{"formula": "SrPd2As2", "sg": "No. 139", "xc": "PET-OMAD-S (machine-learned potential)", "formation enthalpy [eV/atom]": -0.78}
{"formula": "Ac4Se3STe2", "sg": "No. 8", "xc": "HSE06 hybrid DFT", "formation enthalpy [eV/atom]": -2.20}